Ba2InSn7 (space group P-4m2) by r2SCAN => nearest-neighbour Sn–Sn distance 2.92 Å, shortest In–Sn bond length 3.02 Å, shortest Ba–Sn bond length 3.76 Å
Zn₂Pd₅Sc (space group I4/mmm, tetragonal) by r2SCAN => reflectance (λ = 450 nm) 61 %, reflectance (λ = 550 nm) 53 %, reflectance (λ = 633 nm) 52 %, reflectance (λ = 650 nm) 53 %